Simulation summary

crystal	symmetry	system	method	remark	result
tetragonal HgCuAgGeTe4	I-4	+1.6% [110] uniaxial strain	DFT-PBEsol	-	strain energy E_s 1.063 meV atom⁻¹; uniaxial stress (tension positive) 0.738 GPa
tetragonal CoErC	P4_2/mmc	+0.8% [100] uniaxial strain	MACE-MPA-0 (machine-learned potential)	-	strain energy E_s 0.937 meV atom⁻¹; uniaxial stress (tension positive) 2.551 GPa
orthorhombic Ag2Ca	Imma	-2% isotropic strain within the (001) plane	DFT-r2SCAN	-	strain energy E_s 3.818 meV atom⁻¹; ⟨σ_∥⟩ (tension positive) -1.255 GPa
monoclinic Nb3TaGa4O16	C2	-1.2% [001] uniaxial strain	PET-OMat-S+D3(BJ) (machine-learned potential)	-	strain energy E_s 1.272 meV atom⁻¹; uniaxial stress (tension positive) -3.116 GPa
Ba3Hf2S7	I4/mmm	+1.2% shear strain between [110] and [001]	SevenNet-0 (machine-learned potential)	-	strain energy E_s 0.235 meV atom⁻¹; shear stress τ 0.230 GPa
orthorhombic AgC2N3	Pnma	+3% isotropic strain within the (001) plane	DFT-r2SCAN	-	strain energy E_s 1.388 meV atom⁻¹; ⟨σ_∥⟩ (tension positive) 0.803 GPa
cubic SnSrO3	Pm-3m	+3% isotropic strain within the (111) plane	CHGNet 0.3.0 (machine-learned potential)	-	strain energy E_s 15.34 meV atom⁻¹; ⟨σ_∥⟩ (tension positive) 5.474 GPa
orthorhombic Nb3CN2	Immm	shear strain of +4.5% between the [010] and [001] directions	PET-OMAD-S (machine-learned potential)	-	strain energy E_s 8.581 meV atom⁻¹; shear stress τ 5.516 GPa
monoclinic UBa2P2O10	C2/m	+2.25% biaxial strain parallel to (100), zero out-of-plane strain	PET-MAD-S 1.6 (machine-learned potential)	-	strain energy E_s 5.060 meV atom⁻¹; ⟨σ_∥⟩ (tension positive) 2.173 GPa
Hf4Nb4Mo	I4/mmm	+1.2% uniaxial strain along [100]	PET-OMAD-S (machine-learned potential)	-	strain energy E_s 0.649 meV atom⁻¹; uniaxial stress (tension positive) 0.977 GPa
orthorhombic Au2V	Cmcm	+3.6% biaxial strain parallel to (010), zero out-of-plane strain	DFT-HSE06	doubtful	strain energy E_s 33.97 meV atom⁻¹; ⟨σ_∥⟩ (tension positive) 8.031 GPa
monoclinic NbP2	C2/m	-3% isotropic strain within the (010) plane	vdW-DF	-	strain energy E_s 33.34 meV atom⁻¹; ⟨σ_∥⟩ (tension positive) -10.92 GPa
Sn4Si3Ge	P3m1	+0.75% biaxial strain in the (0001) plane	PET-OMAD-S (machine-learned potential)	-	strain energy E_s 1.100 meV atom⁻¹; ⟨σ_∥⟩ (tension positive) 0.850 GPa
tetragonal Ag4CaBa3Se2Te2F4	I4mm	+0.8% isotropic strain within the (001) plane	DFT-PBEsol	-	strain energy E_s 0.489 meV atom⁻¹; ⟨σ_∥⟩ (tension positive) 0.439 GPa
tetragonal Zn5RuSc	P4/mmm	-2.4% isotropic strain within the (001) plane	MACE-MPA-0 (machine-learned potential)	doubtful: it relaxed to a cell whose proportions differ from the given one's by over 8%	strain energy E_s 2.745 meV atom⁻¹; ⟨σ_∥⟩ (tension positive) -0.881 GPa
tetragonal RuCaBa2Se6	I4/m	+2.4% isotropic strain within the (001) plane	SevenNet-0 (machine-learned potential)	-	strain energy E_s 9.332 meV atom⁻¹; ⟨σ_∥⟩ (tension positive) 2.101 GPa
trigonal Al2In4NAs5	P3m1	-2% isotropic strain within the (0001) plane	DFT-r2SCAN	-	strain energy E_s 8.908 meV atom⁻¹; ⟨σ_∥⟩ (tension positive) -2.967 GPa
trigonal Sn4TeS7	P3m1	-1.5% isotropic strain within the (0001) plane	DFT (LDA)	-	strain energy E_s 4.628 meV atom⁻¹; ⟨σ_∥⟩ (tension positive) -2.216 GPa
trigonal IrRu3	P3m1	-1.2% isotropic strain within the (0001) plane	PET-OMAD-S (machine-learned potential)	-	strain energy E_s 8.492 meV atom⁻¹; ⟨σ_∥⟩ (tension positive) -8.547 GPa
hexagonal Al3RuHf2	P6_3/mmc	+1.2% [11-20] uniaxial strain	PET-OMat-S (machine-learned potential)	-	strain energy E_s 1.449 meV atom⁻¹; uniaxial stress (tension positive) 2.239 GPa
HoSCl	Pmmn	+1.5% uniaxial strain along [001]	SevenNet-0+D3(BJ) (machine-learned potential)	-	strain energy E_s 0.406 meV atom⁻¹; uniaxial stress (tension positive) 0.320 GPa
triclinic GaIn2BNP3	P1	+1% isotropic strain within the (010) plane	SevenNet-0+D3(BJ) (machine-learned potential)	-	strain energy E_s 1.216 meV atom⁻¹; ⟨σ_∥⟩ (tension positive) 1.127 GPa
orthorhombic Ni2Pt2CoFe3	Pmmm	-0.75% [100] uniaxial strain	EAM (force field)	-	strain energy E_s 0.123 meV atom⁻¹; uniaxial stress (tension positive) -0.457 GPa
N-Nb2O5	-	+1.5% isotropic strain within the (100) plane	PET-OMAD-S (machine-learned potential)	-	strain energy E_s 4.716 meV atom⁻¹; ⟨σ_∥⟩ (tension positive) 3.559 GPa
alpha-Ga2O3	R-3c	+2.25% shear strain between [11-20] and [1-100]	PET-OMat-S (machine-learned potential)	-	strain energy E_s 1.517 meV atom⁻¹; shear stress τ 2.151 GPa
orthorhombic ZnCu2GeTe4	Ama2	+1.5% [010] uniaxial strain	SG4	-	strain energy E_s 1.060 meV atom⁻¹; uniaxial stress (tension positive) 0.856 GPa
L12 PdCu3	Pm-3m	+0.75% uniaxial strain along [110]	OFR2	-	strain energy E_s 0.411 meV atom⁻¹; uniaxial stress (tension positive) 1.135 GPa
TaRu	P4/mmm	-0.5% biaxial strain in the (100) plane	MACE-MPA-0 (machine-learned potential)	-	strain energy E_s 0.747 meV atom⁻¹; ⟨σ_∥⟩ (tension positive) -1.462 GPa
orthorhombic AlCuZr	Imma	+1.5% [010] uniaxial strain	EAM (force field)	-	strain energy E_s 0.910 meV atom⁻¹; uniaxial stress (tension positive) 1.175 GPa
tetragonal Al4Pd5Y	P4/mmm	+1.5% [100] uniaxial strain	DFT-HSE06	doubtful: differences from other cells or methods may come from unequal k-meshes, smearings or other settings	strain energy E_s 0.412 meV atom⁻¹; uniaxial stress (tension positive) 0.420 GPa
rhombohedral Cd3Hg2Te5	R3m	+1% isotropic strain within the (11-20) plane	BLYP+D3(BJ)	-	strain energy E_s 1.004 meV atom⁻¹; ⟨σ_∥⟩ (tension positive) 0.536 GPa
orthorhombic RhAuGeS4	Imma	-2.25% biaxial strain parallel to (100), zero out-of-plane strain	PET-OMat-S (machine-learned potential)	-	strain energy E_s 13.59 meV atom⁻¹; ⟨σ_∥⟩ (tension positive) -5.369 GPa